Task: estimate the mTASK result for Nb-site W (site 2 of 2) in N6Nb2TaZr3 (#156) (1 in 8).
Answer: density of states within about 0.4 eV of the Fermi energy 0.291 states/eV per atom

Task: estimate the hybrid DFT (HSE06) result for AlCoLiTa (110) (#216) (16.6 Å film).
Answer: calculated bandgap 0.00 eV

Q: What does r2SCAN+rVV10 give for a sheet of Bi2MgTe4 (#166) (1 layer) (remark: doubtful)?
A: The m_e* is 0.12 m0.

Q: What does DFT (r2SCAN) give for Zn substituting for In in InGa3N2Sb2 (C2) (1 in 4)?
A: The density of states within about 0.4 eV of the Fermi energy is 0.190 states/eV per atom.